Computed values

According to r2SCAN meta-GGA, P on C's site next to Sc on Si's site in 4H-SiC (P63mc) (on the quasi-cubic site of C and the quasi-cubic site of Si, net spin 1 μB at charge +1 and 0 μB at charge 0) (remark: such values missed their lab check) has a photoluminescence linewidth at 0 K for recombination of a conduction-band electron with the defect in charge state +1 of 0.36 eV.